Ca2Pt2Cd (space group Immm, no. 71), (010) facet, film thickness 5.8 Å by HSE06 -> E_vac − EF 3.40 eV
ordered Hf0.6Ti0.4C (space group Immm, no. 71), (010) facet, film thickness 4.5 Å by r²SCAN (remark: doubtful) -> E_vac − EF 3.17 eV
Sc2TeSe (space group P-6m2), (11-20) surface, 7.7 Å film by WC -> E_vac − EF 3.19 eV
ZrTaSi (space group P4/nmm, no. 129), (100) facet, film thickness 9.5 Å by r²SCAN -> E_vac − EF 4.04 eV